First-principles data

Calculations on YScPd4Al2 intermetallic (space group P-6m2, hexagonal) with r²SCAN yield a plasma frequency of 4.73 eV, a v_F,rms of 5.30 ×10⁵ m/s, a ρ_0 × λ of 12.7 ×10⁻¹⁶ Ω m², a minimum plasma frequency of 3.72 eV, a ħω_p (max) of 5.17 eV and a product of resistivity and electron mean free path along the most favourable axis of 10.8 ×10⁻¹⁶ Ω m².
With r²SCAN, we obtain for MgNi3P2 (space group C2/m) a plasma frequency of 2.63 eV, a v_F,rms of 2.80 ×10⁵ m/s, a ρ_0 × λ of 21.9 ×10⁻¹⁶ Ω m², a minimum plasma frequency of 2.25 eV, a ħω_p (max) of 3.15 eV and a product of resistivity and electron mean free path along the most favourable axis of 15.9 ×10⁻¹⁶ Ω m².
With r²SCAN, we obtain for ErZn3 intermetallic (space group Pnma, orthorhombic) a plasma frequency of 3.87 eV, a v_F,rms of 5.05 ×10⁵ m/s, a ρ_0 × λ of 17.5 ×10⁻¹⁶ Ω m², a minimum plasma frequency of 3.26 eV, a ħω_p (max) of 4.44 eV and a product of resistivity and electron mean free path along the most favourable axis of 13.3 ×10⁻¹⁶ Ω m².
With r²SCAN, we obtain for scandium carbide (Sc7C5) (space group C2/m, monoclinic) a plasma frequency of 1.84 eV, a v_F,rms of 2.16 ×10⁵ m/s, a ρ_0 × λ of 34.1 ×10⁻¹⁶ Ω m², a minimum plasma frequency of 1.39 eV, a ħω_p (max) of 2.31 eV and a product of resistivity and electron mean free path along the most favourable axis of 23.5 ×10⁻¹⁶ Ω m².
With r²SCAN, we obtain for MnPdZn2 intermetallic (space group I4/mmm, tetragonal) a plasma frequency of 4.41 eV, a v_F,rms of 5.53 ×10⁵ m/s, a ρ_0 × λ of 15.2 ×10⁻¹⁶ Ω m², a minimum plasma frequency of 4.36 eV, a ħω_p (max) of 4.51 eV and a product of resistivity and electron mean free path along the most favourable axis of 13.9 ×10⁻¹⁶ Ω m².
Calculations on scandium carbide (Sc2C) (space group P-31m, trigonal) with r²SCAN yield a plasma frequency of 1.93 eV, a v_F,rms of 1.99 ×10⁵ m/s, a ρ_0 × λ of 28.5 ×10⁻¹⁶ Ω m², a minimum plasma frequency of 1.78 eV, a ħω_p (max) of 2.19 eV and a product of resistivity and electron mean free path along the most favourable axis of 24.8 ×10⁻¹⁶ Ω m².
Calculations on lanthanum vanadium zinc nitride (La2VZnN) (space group P4/mmm, tetragonal) with r²SCAN yield a plasma frequency of 2.93 eV, a v_F,rms of 3.80 ×10⁵ m/s, a ρ_0 × λ of 23.3 ×10⁻¹⁶ Ω m², a minimum plasma frequency of 2.84 eV, a ħω_p (max) of 2.98 eV and a product of resistivity and electron mean free path along the most favourable axis of 22.0 ×10⁻¹⁶ Ω m².
With r²SCAN, we obtain for TiPt4Zn3 intermetallic (space group Pmma, orthorhombic) a plasma frequency of 4.02 eV, a v_F,rms of 5.75 ×10⁵ m/s, a ρ_0 × λ of 18.4 ×10⁻¹⁶ Ω m², a minimum plasma frequency of 3.55 eV, a ħω_p (max) of 4.30 eV and a product of resistivity and electron mean free path along the most favourable axis of 15.6 ×10⁻¹⁶ Ω m².
Calculations on double perovskite Ba2DyReO6 with r²SCAN yield a plasma frequency of 1.69 eV, a v_F,rms of 2.00 ×10⁵ m/s and a ρ_0 × λ of 35.5 ×10⁻¹⁶ Ω m².
With r²SCAN, we obtain for MnFeRu4Ga2 (space group P4/mmm) a plasma frequency of 2.82 eV, a v_F,rms of 2.75 ×10⁵ m/s, a ρ_0 × λ of 18.6 ×10⁻¹⁶ Ω m², a minimum plasma frequency of 2.59 eV, a ħω_p (max) of 2.93 eV and a product of resistivity and electron mean free path along the most favourable axis of 17.3 ×10⁻¹⁶ Ω m².
With r²SCAN, we obtain for ScMg2Ag intermetallic (space group Cmcm, orthorhombic) a plasma frequency of 3.65 eV, a v_F,rms of 3.98 ×10⁵ m/s, a ρ_0 × λ of 15.8 ×10⁻¹⁶ Ω m², a minimum plasma frequency of 3.60 eV, a ħω_p (max) of 3.67 eV and a product of resistivity and electron mean free path along the most favourable axis of 15.2 ×10⁻¹⁶ Ω m².
Calculations on LaB2C (space group R-3m) with r²SCAN yield a plasma frequency of 3.57 eV, a v_F,rms of 4.58 ×10⁵ m/s, a ρ_0 × λ of 18.6 ×10⁻¹⁶ Ω m², a minimum plasma frequency of 2.65 eV, a ħω_p (max) of 3.96 eV and a product of resistivity and electron mean free path along the most favourable axis of 15.4 ×10⁻¹⁶ Ω m².
With r²SCAN, we obtain for In6Ga8Sn intermetallic (space group R-3, rhombohedral) a plasma frequency of 6.83 eV, a v_F,rms of 10.1 ×10⁵ m/s, a ρ_0 × λ of 11.5 ×10⁻¹⁶ Ω m², a minimum plasma frequency of 6.66 eV, a ħω_p (max) of 6.91 eV and a product of resistivity and electron mean free path along the most favourable axis of 11.3 ×10⁻¹⁶ Ω m².
Calculations on TiPd2Pt3 intermetallic (space group Cmmm, orthorhombic) with r²SCAN yield a plasma frequency of 4.77 eV, a v_F,rms of 4.50 ×10⁵ m/s, a ρ_0 × λ of 10.6 ×10⁻¹⁶ Ω m², a minimum plasma frequency of 4.26 eV, a ħω_p (max) of 5.37 eV and a product of resistivity and electron mean free path along the most favourable axis of 8.21 ×10⁻¹⁶ Ω m².
With r²SCAN, we obtain for FeZn5 intermetallic (space group Cmmm, orthorhombic) a plasma frequency of 4.53 eV, a v_F,rms of 6.43 ×10⁵ m/s, a ρ_0 × λ of 17.7 ×10⁻¹⁶ Ω m², a minimum plasma frequency of 2.11 eV, a ħω_p (max) of 5.36 eV and a product of resistivity and electron mean free path along the most favourable axis of 13.2 ×10⁻¹⁶ Ω m².
Calculations on La2PtGa3 intermetallic (space group Fmmm, orthorhombic) with r²SCAN yield a plasma frequency of 2.98 eV, a v_F,rms of 3.06 ×10⁵ m/s, a ρ_0 × λ of 20.0 ×10⁻¹⁶ Ω m², a minimum plasma frequency of 2.93 eV, a ħω_p (max) of 3.05 eV and a product of resistivity and electron mean free path along the most favourable axis of 18.6 ×10⁻¹⁶ Ω m².
With r²SCAN, we obtain for Mg3Pd2CuIn3 (space group P-62m) a plasma frequency of 5.68 eV, a v_F,rms of 8.54 ×10⁵ m/s, a ρ_0 × λ of 14.3 ×10⁻¹⁶ Ω m², a minimum plasma frequency of 5.66 eV, a ħω_p (max) of 5.72 eV and a product of resistivity and electron mean free path along the most favourable axis of 12.8 ×10⁻¹⁶ Ω m².
Calculations on TiTaNb2 intermetallic (space group P4/mmm, tetragonal) with r²SCAN yield a plasma frequency of 6.12 eV, a v_F,rms of 4.26 ×10⁵ m/s, a ρ_0 × λ of 6.05 ×10⁻¹⁶ Ω m², a minimum plasma frequency of 5.82 eV, a ħω_p (max) of 6.26 eV and a product of resistivity and electron mean free path along the most favourable axis of 5.76 ×10⁻¹⁶ Ω m².
With r²SCAN, we obtain for In7Sn2 intermetallic (space group P-31m, trigonal) a plasma frequency of 9.07 eV, a v_F,rms of 13.3 ×10⁵ m/s, a ρ_0 × λ of 8.22 ×10⁻¹⁶ Ω m², a minimum plasma frequency of 9.01 eV, a ħω_p (max) of 9.10 eV and a product of resistivity and electron mean free path along the most favourable axis of 8.09 ×10⁻¹⁶ Ω m².
With r²SCAN, we obtain for Ba4Sr3Zn intermetallic (space group P4/mmm, tetragonal) a plasma frequency of 2.01 eV, a v_F,rms of 3.50 ×10⁵ m/s, a ρ_0 × λ of 46.4 ×10⁻¹⁶ Ω m², a minimum plasma frequency of 0.94 eV, a ħω_p (max) of 2.37 eV and a product of resistivity and electron mean free path along the most favourable axis of 33.8 ×10⁻¹⁶ Ω m².
Calculations on Y6PSe5 (space group C2/m, monoclinic) with r²SCAN yield a plasma frequency of 3.40 eV, a v_F,rms of 5.20 ×10⁵ m/s, a ρ_0 × λ of 23.5 ×10⁻¹⁶ Ω m², a minimum plasma frequency of 2.84 eV, a ħω_p (max) of 3.83 eV and a product of resistivity and electron mean free path along the most favourable axis of 19.1 ×10⁻¹⁶ Ω m².
With r²SCAN, we obtain for Hf2MnPt intermetallic (space group P4/mmm, tetragonal) a plasma frequency of 5.45 eV, a v_F,rms of 5.00 ×10⁵ m/s, a ρ_0 × λ of 9.00 ×10⁻¹⁶ Ω m², a minimum plasma frequency of 5.01 eV, a ħω_p (max) of 6.23 eV and a product of resistivity and electron mean free path along the most favourable axis of 7.05 ×10⁻¹⁶ Ω m².
With r²SCAN, we obtain for Sc2Hf3Zn2 (space group R3m) a plasma frequency of 2.06 eV, a v_F,rms of 2.63 ×10⁵ m/s, a ρ_0 × λ of 32.8 ×10⁻¹⁶ Ω m², a minimum plasma frequency of 1.97 eV, a ħω_p (max) of 2.10 eV and a product of resistivity and electron mean free path along the most favourable axis of 32.6 ×10⁻¹⁶ Ω m².
Calculations on Ni6Rh2Pt intermetallic (space group C2/m, monoclinic) with r²SCAN yield a plasma frequency of 5.07 eV, a v_F,rms of 3.26 ×10⁵ m/s, a ρ_0 × λ of 7.88 ×10⁻¹⁶ Ω m², a minimum plasma frequency of 4.92 eV, a ħω_p (max) of 5.35 eV and a product of resistivity and electron mean free path along the most favourable axis of 7.59 ×10⁻¹⁶ Ω m².
Calculations on Zr8C4ON3 (space group R-3m, rhombohedral) with r²SCAN yield a plasma frequency of 5.16 eV, a v_F,rms of 7.08 ×10⁵ m/s, a ρ_0 × λ of 13.8 ×10⁻¹⁶ Ω m², a minimum plasma frequency of 4.60 eV, a ħω_p (max) of 5.42 eV and a product of resistivity and electron mean free path along the most favourable axis of 12.5 ×10⁻¹⁶ Ω m².
Calculations on ScHfTi intermetallic (space group Cmcm, orthorhombic) with r²SCAN yield a plasma frequency of 2.73 eV, a v_F,rms of 2.61 ×10⁵ m/s, a ρ_0 × λ of 18.4 ×10⁻¹⁶ Ω m², a minimum plasma frequency of 2.42 eV, a ħω_p (max) of 3.23 eV and a product of resistivity and electron mean free path along the most favourable axis of 13.3 ×10⁻¹⁶ Ω m².
With r²SCAN, we obtain for Mg3ZrPd4 intermetallic (space group P4/mmm, tetragonal) a plasma frequency of 5.24 eV, a v_F,rms of 5.70 ×10⁵ m/s, a ρ_0 × λ of 11.7 ×10⁻¹⁶ Ω m², a minimum plasma frequency of 4.86 eV, a ħω_p (max) of 5.41 eV and a product of resistivity and electron mean free path along the most favourable axis of 10.2 ×10⁻¹⁶ Ω m².
With r²SCAN, we obtain for Y2Mn2B2C (space group C2/m) a plasma frequency of 2.82 eV, a v_F,rms of 3.07 ×10⁵ m/s, a ρ_0 × λ of 21.2 ×10⁻¹⁶ Ω m², a minimum plasma frequency of 2.10 eV, a ħω_p (max) of 3.19 eV and a product of resistivity and electron mean free path along the most favourable axis of 16.4 ×10⁻¹⁶ Ω m².
Calculations on RhGaGe (space group Ima2) with r²SCAN yield a plasma frequency of 5.98 eV, a v_F,rms of 7.05 ×10⁵ m/s, a ρ_0 × λ of 10.6 ×10⁻¹⁶ Ω m², a minimum plasma frequency of 5.03 eV, a ħω_p (max) of 6.43 eV and a product of resistivity and electron mean free path along the most favourable axis of 9.24 ×10⁻¹⁶ Ω m².
With r²SCAN, we obtain for Sc6CuSe2 (space group P-62m) a plasma frequency of 2.41 eV, a v_F,rms of 2.19 ×10⁵ m/s, a ρ_0 × λ of 20.9 ×10⁻¹⁶ Ω m², a minimum plasma frequency of 1.34 eV, a ħω_p (max) of 3.73 eV and a product of resistivity and electron mean free path along the most favourable axis of 9.33 ×10⁻¹⁶ Ω m².
Calculations on titanium aluminum tin carbide (Ti4AlSnC2) (space group P-6m2, hexagonal) with r²SCAN yield a plasma frequency of 3.82 eV, a v_F,rms of 4.79 ×10⁵ m/s, a ρ_0 × λ of 16.6 ×10⁻¹⁶ Ω m², a minimum plasma frequency of 2.79 eV, a ħω_p (max) of 4.24 eV and a product of resistivity and electron mean free path along the most favourable axis of 13.4 ×10⁻¹⁶ Ω m².
With r²SCAN, we obtain for niobium phosphide (NbP) (space group P-6m2, hexagonal) a plasma frequency of 2.20 eV, a v_F,rms of 4.03 ×10⁵ m/s, a ρ_0 × λ of 44.7 ×10⁻¹⁶ Ω m², a minimum plasma frequency of 1.96 eV, a ħω_p (max) of 2.62 eV and a product of resistivity and electron mean free path along the most favourable axis of 33.0 ×10⁻¹⁶ Ω m².